Crystal, Case, Theory, Remark, Result
amorphous MgSiO3, "reaction Mg-O + HCl → Mg-Cl + H-O of one molecule with one Mg-O bond, at one 1.92 Å bond picked as typical, with the attacked Mg bonded to 6 O, and the leaving O to 1 Si and 2 Mg at angles of 127° and 128° to the bond", PBE0-D3(BJ) on r2SCAN+rVV10 geometries, the same calculation in r2SCAN+rVV10 missed its lab check on reaction energies; a learned potential made the glass; other bonds change too; the search is unsure in glasses with a metal; the molecule falls apart with no barrier; includes a lasting rearrangement of the glass, "reaction energy (from the free gas and the empty glass, negative if favourable) -0.14 eV"
pristine Cu(110), "surface Cu atom (bonded to H and 7 Cu; level with the adsorbate-free surface's top heavy atom; one of 2 alike) beside the adsorbed product of the step H2 → H* + H* (H2 dissociates at a bond to H), 0.93 nm⁻² coverage", PBEsol ΔSCF on r2SCAN+rVV10 geometries, the product may have lower forms, "core-level Cu 2p3/2 binding energy (from the Fermi level, calibrated to one measured line) 932.61 eV; core-level Cu 2p3/2 binding-energy shift (relative to the substrate's own line) -0.20 eV"